r2SCAN meta-GGA run on amorphous In-Ga-Zn-O (In:Ga:Zn = 1:4:1) (remark: a learned potential made the glass) finished: share of O atoms with coordination number 2 = 1 %, share of O atoms with coordination number 3 = 76 %, share of O atoms with coordination number 4 = 24 %, share of O atoms with coordination number 5 = 0 %
HISS run on interstitial Cl in non-crystalline In-Ga oxide of metal ratio In:Ga = 1:5, at a site where it rests at charge -1 as a chloride ion, with Cl bonded to Ga at 2.43 Å, Fermi level at the conduction band minimum, against ½Cl2 (remark: a learned potential made the glass; not checked against measurements; one site in one model) finished: formation energy (charge -1) = -1.97 eV